| Formula | Space group | Case | Method | Result |
|---|---|---|---|---|
| Cd₂SeTe | P-4m2, #115 | uniaxial strain ε = -2.25% along [001] | Stillinger-Weber (force field) | energy relative to the unstrained structure 2.455 meV per atom; uniaxial stress (tension positive) -1.139 GPa |
| Sc2PbSnO6 | R3 | +3% biaxial strain in the (0001) plane, other dimensions held | GGA-PBEsol | energy relative to the unstrained structure 26.13 meV per atom; direction-averaged in-plane stress σ_ip (positive for tension) 10.14 GPa |
| LiNbO3-type TaLiO₃ | - | uniaxial strain ε = +1.5% along [0001] | PET-OMat-S (machine-learned potential) | energy relative to the unstrained structure 1.723 meV per atom; uniaxial stress (tension positive) 3.323 GPa |
| Mg2Si | Fm-3m | -1% biaxial strain in the (111) plane | SevenNet-0 (machine-learned potential) | energy relative to the unstrained structure 1.296 meV per atom; direction-averaged in-plane stress σ_ip (positive for tension) -0.983 GPa |
| cesium rubidium rhodium chloride Cs₂RbRhCl₆ | Fm-3m, #225 | +1.5% shear deformation between [110] and [001] | r²SCAN | energy relative to the unstrained structure 0.098 meV per atom; shearing stress (τ) 0.066 GPa |
| zirconium selenide ZrSe₅ | Cmcm, #63 | uniaxial strain ε = -0.8% along [001] | rVV10 | energy relative to the unstrained structure 0.365 meV per atom; uniaxial stress (tension positive) -0.541 GPa |
| antiperovskite SnSr₃O | Pm-3m, #221 | uniaxial strain ε = -1.6% along [001] | r²SCAN | energy relative to the unstrained structure 1.853 meV per atom; uniaxial stress (tension positive) -1.414 GPa |
| lithium aluminum gallium iodide Li₂AlGaI₈ | C2, #5 | uniaxial strain ε = -1.5% along [001] | SevenNet-l3i5 (machine-learned potential) | energy relative to the unstrained structure 0.147 meV per atom; uniaxial stress (tension positive) -0.071 GPa |
| ScCu₄In intermetallic | F-43m, #216 | uniaxial strain ε = +2.4% along [001] | PET-OMat-S (machine-learned potential) | energy relative to the unstrained structure 2.841 meV per atom; uniaxial stress (tension positive) 2.502 GPa |
| tin zinc selenide SnZn₄Se₅ | Imm2, #44 | ε_biax = +0.5% in the (001) plane | GGA-PBEsol | energy relative to the unstrained structure 0.191 meV per atom; direction-averaged in-plane stress σ_ip (positive for tension) 0.248 GPa |
| monoclinic Sc₂O₃ | - | uniaxial strain ε = -1.5% along [001] | r²SCAN+rVV10 | energy relative to the unstrained structure 2.536 meV per atom; uniaxial stress (tension positive) -4.902 GPa |
| indium aluminum nitride InAl₄N₅ | Imm2, #44 | ε_biax = -2% in the (001) plane | PET-MAD-S 1.6 (machine-learned potential) | energy relative to the unstrained structure 8.035 meV per atom; direction-averaged in-plane stress σ_ip (positive for tension) -5.810 GPa |
| tin silicide SnSi₃ | Imm2, #44 | uniaxial strain ε = -1.6% along [001] | r²SCAN | energy relative to the unstrained structure 2.586 meV per atom; uniaxial stress (tension positive) -2.205 GPa |
| cesium gold cadmium selenide CsAuCdSe₂ | Cmme, #67 | ε_biax = -0.75% in the (001) plane | r²SCAN | energy relative to the unstrained structure 0.278 meV per atom; direction-averaged in-plane stress σ_ip (positive for tension) -0.189 GPa |
| aluminum niobium oxide AlNbO₄ | Cmmm, #65 | uniaxial strain ε = -1.5% along [100] | LDA | energy relative to the unstrained structure 4.668 meV per atom; uniaxial stress (tension positive) -9.531 GPa |
| MgK₂GeSe₄ | I-42m, #121 | under biaxial strain of +3.6% in the (110) plane, other dimensions fixed | r²SCAN | energy relative to the unstrained structure 13.59 meV per atom; direction-averaged in-plane stress σ_ip (positive for tension) 2.056 GPa |